First-principles data

When a surface Mo atom (bonded to 2 O and 10 Mo, and to O of the adsorbate; 1.1 Å below the adsorbate-free surface's top heavy atom) beside intact adsorbed CO2 on Mo(110), with half a layer of O in threefold hollows (2×1) (coverage 0.89 per nm²) is calculated with RPBE ΔSCF on r2SCAN+rVV10 geometries, the BE(Mo 3d5/2) relative to the Fermi edge with single-line experimental calibration is 228.40 eV and the Mo 3d5/2 core-level shift with respect to the substrate line is 0.50 eV.